First-principles data

| Formula | Symmetry | System | Theory | Remark | Result |
|---|---|---|---|---|---|
| ordered AlAs$_{0.25}$Sb$_{0.75}$ | Cm | neutral vacancy on the arsenic sublattice (V$_{\mathrm{As}}$), 32 atoms per supercell, pure elements as reference | revTPSS | doubtful: it includes the strain energy of another functional's geometry | E$_f$ 3.68 eV |
| calcium magnesium antimonide CaMg$_2$Sb$_2$ | P$\bar{3}$m1 | (10$\bar{1}$1) surface, 17.7 Å slab | DFT (PBEsol) | - | ionization potential 4.94 eV |